Simulation summary

near-interface oxygen vacancy in a-Y2O3/a-SiO2, site in the amorphous SiO2 film, 4.3 Å off interface 1, CN = 2 (Si) | TASK (remark: one site in one model; not converged with the cell's size; the same calculation in HSE06 missed its lab check) | spacing of the (q/q−1) and (q+1/q) charge transition levels, U_eff = ε(q/q−1) − ε(q+1/q), at q = +1: -1.69 eV
corundum (Al2O3), defect pair of germanium replacing aluminum and fluorine replacing oxygen (Ge_{Al}–F_{O}), charge -1, spin 1/2, about C1 symmetry, nucleus: O with 4 Al at 1.87 to 1.99 Å, 2.86 Å from the atom with the most spin | HSE (remark: this charge is never the stable one) | ¹⁷O principal hyperfine coupling constant (smallest in magnitude): -37.5 MHz | principal component of A(¹⁷O) with the second-largest magnitude: -37.5 MHz | principal component of A(¹⁷O) with the largest absolute value: -49.8 MHz | core correction A1c to the ¹⁷O Fermi-contact hyperfine coupling: 2.52 MHz